Computed values

Calculations on In-substituted GaN in the layered hexagonal phase, kept flat, with In at 8.33% cation-site occupancy (0% biaxial strain relative to the wurtzite phase's (0001) plane, one Ga<sub>44</sub>In<sub>4</sub>N<sub>48</sub> SQS cell) with r2SCAN+rVV10 yield a CN_eff(Ga) of 3.1, a mean bond length around Ga of 1.844 Å, a CN_eff(In) of 3.6, a mean bond length around In of 2.065 Å, a CN_eff(N) of 3.0 and a mean bond length around N of 1.851 Å.
Calculations on an O atom (neighbours Zn at 1.95 Å (which has 4 O), Zn at 2.00 Å (4 O), Zn at 2.01 Å (4 O), Zn at 2.02 Å (4 O)) in amorphous Ga-Zn oxide (Ga:Zn = 1:5) (defect-free, quenched sample 3, 1 eV broadening, energy scale calibrated to ZnO's measured peak) with r2SCAN with a full core hole (remark: such values missed their lab check; a learned potential made the glass) yield an onset energy of the oxygen K-edge NEXAFS spectrum at the 0.25 Mb level of 532.09 eV, an O K-edge XAS centroid (528–548 eV) of 538.73 eV, an O K-edge XANES peak energy (peak 1 of 4) of 534.7 eV, a hν at the 2nd of 4 O K-edge absorption maxima of 537.0 eV, a position of the 3rd of 4 oxygen K-edge X-ray absorption peaks of 543.0 eV and an O K-edge XAS peak position (4th of 4 peaks) of 544.7 eV.